Task: estimate the HSE06 result for V_Al with added H near the a-Al2O3/a-InGaZnO4 interface (1.8 Å into the amorphous Al2O3 from interface 1) (remark: one site in one model; includes a wider rearrangement of the stack; the passivant doesn't stay bonded at the defect; its depth differs with its charge; not checked against measurements).
Answer: passivation reaction energy (negative if exothermic) exchanging atoms with H2 molecules (Fermi level at mid-gap of amorphous InGaZnO4) -2.89 eV

Task: estimate the G0W0@ωB97X-D3(BJ)//ωB97X-D3(BJ) result for gaseous IrMe(CO)4 (name: tetracarbonyl(methyl)iridium) (remark: not checked against measurements).
Answer: binding energy of occupied level 1 (counted from the highest, with levels of like energy grouped) 8.9 eV, binding energy of occupied level 2 (counted from the highest, with levels of like energy grouped) 10.6 eV, binding energy of occupied level 3 (counted from the highest, with levels of like energy grouped) 10.6 eV, binding energy of occupied level 4 (counted from the highest, with levels of like energy grouped) 13.9 eV, binding energy of occupied level 5 (counted from the highest, with levels of like energy grouped) 15.9 eV and binding energy of occupied level 6 (counted from the highest, with levels of like energy grouped) 16.2 eV

Task: estimate the r²SCAN result for an O atom (bonded to 2 In and 1 Zn; 2.87 Å from the defect) at interstitial H (charge -1; as H on metal; nearest metals Zn at 1.7 Å, In at 2.0 Å, Zn at 2.5 Å, Zn at 3.2 Å and In at 3.3 Å) in amorphous In-Zn mixed oxide with a molar In-to-Zn ratio of 5:1 (remark: such values missed their lab check; a learned potential made the glass; usually not the lowest form at this charge).
Answer: quadrupole coupling C_Q of ¹⁷O 4.09 MHz and field-gradient asymmetry η 0.44

Q: What does PBEsol give for the band of the O-H stretch of weakly hydrogen-bonded OH bonded to Si (the lower in wavenumber of 2 such; 2 modes per cell) at the reacting site before the step O-H* + SiMe3(NEt2) → O-SiMe2(NEt2)* + CH4 on α-cristobalite SiO2(101) with a single-silanol density of 4.9 nm⁻² (1.6 nm² cell) (remark: not checked against measurements; rough, from few k-points)?
A: The infrared intensity (per cell, summed over both in-plane directions) is 1100 km/mol.

Q: What does PBEsol on r2SCAN geometries give for Fe diffusion by exchange with a vacancy in hexagonal zirconium diboride (P6/mmm, No. 191) (on Zr's site, paired with a vacancy of Zr) (remark: not checked against measurements; activation energies built on it missed their lab check)?
A: The migration barrier (within the (001) plane) is 4.80 eV, the upper bound on the migration barrier (in all three dimensions) is 6.78 eV and the top of the highest hop in which the guest moves (above the lowest guest-vacancy pair) is 2.19 eV.

Task: estimate the ωB97M-V//r2SCAN+rVV10 result for the reaction N-H* + Ni(iPr-amd)2 → N-Ni(iPr-amd)* + HiPr-amd (first ligand exchange; iPr-amd = N,N'-diisopropylacetamidinato) on β-Si3N4(0001) bearing 6.0 NH2 groups and 6.0 NH groups per nm² (1.50 nm² cell) (remark: not checked against measurements).
Answer: adsorption energy before reaction (negative if bound) -1.06 eV, reaction energy (from the separated reactants to the separated products) 0.73 eV, reaction energy (from the separated reactants to the separated products, at the best site found) -0.05 eV, reaction energy (from the separated reactants to the adsorbed products, before desorption) -0.70 eV and desorption energy of the gaseous product 1.44 eV

Task: estimate the binary-encounter-Bethe (BEB) theory on G0W0 levels//ωB97X-D3(BJ) result for gaseous Ga(acac)3 (name: tris(acetylacetonato)gallium) (remark: not checked against measurements).
Answer: total electron-impact ionization cross section at 10 eV 0.905 Å², total electron-impact ionization cross section at 12 eV 2.64 Å², total electron-impact ionization cross section at 15 eV 7.01 Å², total electron-impact ionization cross section at 20 eV 17.7 Å², total electron-impact ionization cross section at 30 eV 33.6 Å² and total electron-impact ionization cross section at 50 eV 47.5 Å²

Task: estimate the RPBE//r2SCAN+rVV10 result for the etch step *AsH2 + *AsH → *As + AsH3(g) (AsH3 forming from AsH2 and a neighbouring AsH; once the site has reacted with 3 HF) on bare (110)-oriented GaAs substrate (1.35 nm² cell) (remark: not checked against measurements; other bonds change too; the initial surface may have a lower form; the reference surface relaxed to a lower form).
Answer: reaction energy (to the separated products, at the best site found) -0.11 eV